Calculated properties

compound  space group  method  remark  relative total energy (P63mc phase taken as zero) [meV per atom]
titanium tantalum aluminum carbide (TiTaAlC)  No. 164  LDA  doubtful: it includes the strain energy of another functional's geometry  34.22
barium oxide (BaO)  No. 216  vdW-DF3-opt1  -  1.53
barium palladium oxide (BaPdO3)  No. 194  r2SCAN  -  8.95
3C-SiC  No. 216  LDA  -  1.27
intermetallic ZrCuSn  No. 187  HSE06  doubtful: it includes the strain energy of another functional's geometry  49.94
SrCaNCl  No. 160  r2SCAN  -  -4.96
calcium gold arsenide (CaAuAs)  No. 187  RPA@r²SCAN  doubtful: it includes the strain energy of another functional's geometry  52.48
zirconium niobium aluminum carbide (ZrNbAlC)  No. 187  LDA+SOC  doubtful: it includes the strain energy of another functional's geometry  4.31